When Ir5Zn2SiB2 (P4/mbm, #127) is calculated with r²SCAN, the bulk modulus is 278 GPa.
When Ac3AgSiSe7 (P63, #173) is calculated with r²SCAN+rVV10, the magnetic moment per atom is 0.00 Bohr magnetons per atom.
We ran r²SCAN, against HSE06's band edges on C on N's site in CuGe2N3 (Cmc21) and found that its depth of the impurity acceptor level above the top of the valence band is 1.38 eV and its deepest defect level measured from the nearest band edge is 0.12 eV.
When BaGa4O7 (P63/m) is calculated with DD-r²SCANH with spin-orbit coupling, the DD-r2SCANH minimum direct gap minus fundamental gap is 0.05 eV.
We ran r²SCAN+rVV10 on AcOBr (P4/nmm, #129) and found that its magnetic moment per atom is 0.00 Bohr magnetons per atom.
When NaCl-type RaO is calculated with r²SCAN, the density ρ is 8.54 g/cm^3, the energy above the convex hull of competing phases is -548 meV atom⁻¹ and the cohesive energy is 4.68 eV per atom.
We ran r²SCAN+rVV10 on K2AgBi (Cmcm, #63) and found that its shear modulus is 9 GPa and its modulus of elasticity is 24 GPa.
When Sc8C4N (R-3m) is calculated with r²SCAN, the shear modulus is 73 GPa and the modulus of elasticity is 179 GPa.